Computed values

## Ag₄TiS₄ (I-42m)
r²SCAN shifted to the HSE06 gap results
refractive index at long wavelengths: 2.61
electronic permittivity: 6.80
refractive index at 589 nm: 2.88
birefringence at long wavelengths: 0.074
birefringence at 589 nm: 0.071
onset of direct absorption at 1 per μm: 2.72 eV

## Ba₂CuRhO₆ (C2/m)
r2SCAN results
net magnetic moment: 0.40 μB per atom

## La6Rh20P13 (P-3)
r2SCAN results
nearest neighbours (Rh–P): 2.27 Å
nearest neighbours (La–P): 3.05 Å

## C₈H₁₃BaCoNO₁₀ (P-1)
r²SCAN+U+rVV10 shifted to the HSE06 gap results
refractive index at 589 nm (at 20° from a): 1.63
refractive index at 589 nm (nearly perpendicular to the ab plane): 1.66
refractive index at 589 nm (at 46° from b): 1.70

## Rh₄IrPd (P4/mmm)
r2SCAN results
width of hyperbolic range: 0.00 eV
mean interband ε2 from 800 to 2500 nm: 77

## CaNiGa₃ (Cmcm)
r2SCAN results
unscreened plasma energy of free electrons: 4.21 eV
least unscreened plasma energy over polarisations: 4.03 eV
lowest plasmon: 13.79 eV
plasmonic quality −ε1/ε2 at 633 nm: 0.27
sunlight absorbed by an opaque piece: 39 %
daylight through a 10 nm film: 26 %

## WP4O13 (P-1)
r²SCAN+rVV10 results
electrons per atom (filled shells, W 5d): 3.1
band centre from the valence band top (filled shells, W 5d): -5.79 eV
electrons per atom (filled shells, P 3p): 1.1
band centre from the valence band top (filled shells, P 3p): -5.69 eV
electrons per atom (filled shells, O 2p): 4.9
band centre from the valence band top (filled shells, O 2p): -3.29 eV

## LaCu₂Ga (P6₃/mmc)
r2SCAN results
unscreened plasma energy of free electrons: 4.44 eV
least unscreened plasma energy over polarisations: 3.24 eV
lowest plasmon: 12.57 eV
plasmonic quality −ε1/ε2 at 633 nm: 0.40
sunlight absorbed by an opaque piece: 39 %
daylight through a 10 nm film: 34 %